Simulation summary

[r²SCAN] cubic Cu3 S4 Ti1 (space group P-43m) (remark: doubtful): electron-phonon coupling constant λ = 0.633, electron MFP at room temperature = 1.735 nm